Simulation summary

Compound & Space group & Theory & Result \\
\hline
monoclinic Sn5SiC6 & Cm & DFT (r2SCAN) & density of states within about 0.4 eV of the Fermi energy 0.099 states/eV per atom; Voigt–Reuss–Hill shear modulus 79.75 GPa; aggregate Young's modulus Y (VRH) 197.4 GPa; maximum zone-centre vibrational frequency of the computational cell 947.2 cm-1; energy relative to the composition-weighted average of SiC and SnC in their Imm2 forms 65.82 meV/atom; isotropic Poisson ratio (VRH) 0.237 \\
monoclinic FeIr3 & P2/m & DFT (PBEsol) & density of states within about 0.4 eV of the Fermi energy 1.029 states/eV per atom; Voigt–Reuss–Hill shear modulus 196.3 GPa; aggregate Young's modulus Y (VRH) 487.8 GPa; maximum site-projected spin moment 2.551 Bohr magnetons; isotropic Poisson ratio (VRH) 0.242; polycrystalline longitudinal elastic wave velocity v_l 5.439 km/s \\